MnSnF₆ (R3̄, rhombohedral), start: HSE06 by spin-polarised G0W0@HSE06 (with r2SCAN+U's spin-orbit coupling added) → E_g (HSE06+G0W0+SOC) 6.80 eV, energy separation between spin-up and spin-down conduction band minima from one-shot GW on HSE06 with spin-orbit interaction 0.00 eV, energy of the lowest unoccupied d state above the CBM (G0W0 on HSE06, with SOC) 4.18 eV
CrVSe₂Cl₂ (Pmm2, orthorhombic), start: HSE06 by spin-polarised G0W0@HSE06 (with r2SCAN+U's spin-orbit coupling added) → E_g (HSE06+G0W0+SOC) 1.18 eV, energy separation between spin-up and spin-down conduction band minima from one-shot GW on HSE06 with spin-orbit interaction 0.94 eV, energy of the lowest unoccupied d state above the CBM (G0W0 on HSE06, with SOC) 0.00 eV
V₃MoO₆ (R3̄, rhombohedral), start: HSE06 by spin-polarised G0W0@HSE06 (with PBEsol+U's spin-orbit coupling added) → E_g (HSE06+G0W0+SOC) 1.84 eV, energy separation between spin-up and spin-down conduction band minima from one-shot GW on HSE06 with spin-orbit interaction 0.00 eV, energy of the lowest unoccupied d state above the CBM (G0W0 on HSE06, with SOC) 0.00 eV
Sr₂CuF₆ (Cmce, orthorhombic), start: HSE06 by spin-polarised G0W0@HSE06 (with r2SCAN+U's spin-orbit coupling added) → E_g (HSE06+G0W0+SOC) 6.68 eV, energy separation between spin-up and spin-down conduction band minima from one-shot GW on HSE06 with spin-orbit interaction 1.55 eV, energy of the lowest unoccupied d state above the CBM (G0W0 on HSE06, with SOC) 0.00 eV